{"compound": "Ga2SSe2", "space_group": "Cm", "method": "TM", "remark": "doubtful: the cell isn't fully relaxed", "volume [Å³ per atom]": 23.2}
{"compound": "MgHfN2", "space_group": "I41/amd", "method": "HSE06", "computed smallest direct gap [eV]": 1.798}
{"compound": "SrBi2O4", "space_group": "C2/m", "system": "+1% [001] uniaxial strain", "method": "r²SCAN+D3(BJ)", "volume [Å³ per atom]": 18.1}
{"compound": "InAl2B2N5", "space_group": "Imm2", "method": "GGA-PBEsol", "conduction-band effective mass [mₑ]": 0.46}
{"compound": "CaHf2Ir2", "space_group": "I4/mmm", "system": "lattice parameters set to CaNb2Ir2 values", "method": "r²SCAN", "bulk resistivity × MFP, c direction [10⁻¹⁶ Ω m²]": 10.57}
{"compound": "Li2TiCl6", "space_group": "R-3", "method": "rVV10", "remark": "doubtful", "conduction-band effective mass [mₑ]": 3.39}
{"compound": "CaOCl", "space_group": "C2/m", "method": "optB88-vdW", "harmonic mean of the directional hole effective masses [mₑ]": 2.563}
{"compound": "FrHO", "space_group": "Cmc21", "method": "PBEsol+SOC", "volume [Å³ per atom]": 18.6}